Crystal & Symmetry & Case & Functional & Remark & Result \\
\hline
TaHfCN & #156 & (11-20) facet, 6.2 Å film & r²SCAN+D3(BJ) & - & density of states within about 0.2 eV of the Fermi level 0.496 states/eV per atom \\
Au5Ta & #123 & - & r²SCAN & - & density of states within about 0.2 eV of the Fermi level 0.457 states/eV per atom \\
FeScBa2O6 & #225 & - & N12 & not the ground state & largest spin moment on one atom 2.083 μB \\
ScCuSe2 & - & (110) film, about 11 Å thick (on the ordered crystal's own axes), with Te for the outermost Se & DFT-LDA & - & calculated smallest direct gap 0.936 eV \\
Ti2Pt2InBi & I-42d & - & r²SCAN & doubtful & mean electron mass 0.70 m_e \\
Sn3InMg12 & #123 & neutral vacancy on the Mg sublattice (site 5 of 5), 32-atom cell & GGA-PBEsol & doubtful & density of states within about 0.4 eV of the Fermi level 0.369 states/eV per atom \\
Al6Zn3La2 & #189 & - & PET-OMat-S (machine-learned potential) & without LO-TO splitting & top optical phonon 391 cm-1 \\
Cu3K2Se4O12 & #2 & - & EV93 & - & largest spin moment on one atom 0.656 μB \\
W5Nb11 & #221 & neutral vacancy on the W sublattice (site 2 of 3), 32-atom cell, W-rich & r²SCAN+SOC & doubtful: it includes the strain energy of another functional's geometry & defect formation energy 3.40 eV \\
BiSbSeTe2 & Cm & - & vdW-DF & - & calculated band gap 0.26 eV \\
AlCd2CuS4 & #82 & - & HSE & doubtful: two programs disagree under PBEsol & volume 21.8 Å³/atom \\
Cs3Al2GaBi3H3 & R3 & - & HISS+SOC & - & calculated band gap 0.56 eV \\